Simulation summary

- wurtzite gallium nitride, nearest-neighbor $\mathrm{B_{Ga}}$–$\mathrm{N_{i}}$ pair, charge +2, spin 1/2, about Cs symmetry, nucleus: N with 2 N at 1.39 Å and 1 B at 1.45 Å, part of the defect and with the most spin: r2SCAN on HSE06 geometries (remark: in a test radical the isotropic part was over 25% off the all-electron value) ¹⁴N isotropic hyperfine coupling constant 48.7 MHz, b(¹⁴N) in A∥ = a + 2b 32.8 MHz
- amorphous InGaZnO_x (In/Ga/Zn molar ratio 3/1/1), In atom (bonded to 6 O; 3.74 Å from the defect) at an O vacancy holding one H (charge +1; as H on metal; the missing O was bonded to 2 In and 2 Zn; nearest metals Zn at 2.0 Å, In at 2.1 Å, In at 2.4 Å, Zn at 2.6 Å and Zn at 3.1 Å): r²SCAN (remark: not checked against measurements; a learned potential made the glass; without the cell's charged background, about 0.2 eV higher per unit of positive charge; with the core hole its sign may differ) initial-state chemical shift of the In 1s binding energy from its mean in the defect-free film 0.30 eV, initial-state contribution to the In 1s binding energy shift, referenced to the same atom with no defect present 0.08 eV